Simulation summary

Crystal	Space group	Theory	Density of states within about 0.2 eV of the Fermi level [states/eV per atom]
PtNiSi	P4/nmm, tetragonal	r2SCAN-L	0.119